compound	space group	system	method	intraband plasma energy at the r2SCAN level [eV]
LiMg3PtAg3	R-3m	spin-orbit: if heavy	the bands' velocities (r2SCAN, with PBEsol's spin-orbit correction)	6.73
HfTiAl5Si	Pmm2	spin-orbit: if heavy	the bands' velocities (r2SCAN, with PBEsol's spin-orbit correction)	3.26